First-principles data

Zn4S3Te in P3m1, trigonal by r2SCAN → unit-cell parameter a 3.939 Å, lattice constant c 12.91 Å, ρ 4.644 g cm⁻³, ⟨dNN⟩ 2.364 Å
LiZn2ScSe4 in I-42m by r2SCAN → unit-cell parameter a 5.749 Å, lattice constant c 11.77 Å, ρ 4.255 g cm⁻³, ⟨dNN⟩ 2.490 Å, smallest first-neighbour distance of lithium 2.530 Å, longest Li–neighbour distance in the first coordination sphere 2.530 Å
Zn3Cd2In2S8 in F222 by HSE06 → unit-cell parameter a 11.03 Å, b-axis length 11.19 Å, lattice constant c 11.40 Å, ρ 4.284 g cm⁻³, ⟨dNN⟩ 2.375 Å, smallest first-neighbour distance of zinc 2.311 Å
Cu3AsTe4 in I-42m, tetragonal by r2SCAN → unit-cell parameter a 5.983 Å, lattice constant c 11.84 Å, ρ 6.077 g cm⁻³, ⟨dNN⟩ 2.561 Å, smallest first-neighbour distance of copper 2.538 Å, longest Cu–neighbour distance in the first coordination sphere 2.562 Å